DFT results

Zr2TaC (P6_3/mmc, no. 194), neutral interstitial Ta, simulation box of 32 atoms | GGA-PBEsol | DOS near E_F (about ±0.4 eV): 0.670 states/eV per atom
Ti4CrMoN6 (C2/m, no. 12) | MACE-MPA-0 (machine-learned potential) (remark: doubtful: the cell and its end members may not have kept one structure) | excess enthalpy over a mechanical mixture of Immm Ti2CrN3 and Immm Ti2MoN3: 4.633 meV/atom
Ga6BiPO14 (R3m, no. 160) | SevenNet-0 (machine-learned potential) | single-crystal elastic constant C44: 41.63 GPa | maximum phonon frequency at Γ (simulation cell): 1012 cm^-1 | isotropic Poisson ratio (VRH): 0.339 | longitudinal acoustic velocity (polycrystalline average): 5.500 km s⁻¹ | transverse sound velocity v_t of the polycrystalline aggregate: 2.714 km s⁻¹ | Debye temperature (elastic): 395.1 K
MoAl12 (001) surface (Im-3, no. 204), 11.3 Å thick | GGA-PBEsol | WF: 4.10 eV
Mg2Sc (P6_3/mmc, no. 194), Mg-site Cd, on 1 of 16 sublattice sites | PET-MAD-S 1.6 (machine-learned potential) | substitution energy E_sub: -0.33 eV
IrCoAl2 (110) surface (Fm-3m, no. 225), 8.3 Å thick | RPBE | WF: 4.68 eV
Be2YTaSi2 (11-20) surface (P-3m1, no. 164), 7.4 Å thick | GGA-PBEsol | WF: 4.24 eV
Si6SnGe5 (P31m, no. 157) | r²SCAN (remark: doubtful) | average electronic part of the relative permittivity: 13.22 | n_avg (long-wavelength limit, mean over directions): 3.636
CsCd4P3 (11-20) surface (R-3m, no. 166), 10.9 Å thick | HSE | ionization energy: 4.27 eV
ZrVAs2Cl2 (Pm, no. 6), 2D form, 1L nanosheet | LDA | DOS near E_F (about ±0.2 eV): 0.684 states/eV per atom | spin polarization ratio near the Fermi energy: 48.02 % | highest spin moment of any atom: 0.722 Bohr magnetons
BaSrZrGeO6 (F-43m, no. 216), Ba-site K, on 1 of 4 sublattice sites | r²SCAN | a-axis length: 8.002 angstrom | average bond length at the dopant site (12 nearest neighbors): 2.849 angstrom | lattice volume change on a per-atom basis: -0.524 %
Sn5SiGe6 (P3m1, no. 156) | GFN1-xTB (tight binding) | bulk modulus B: 63 GPa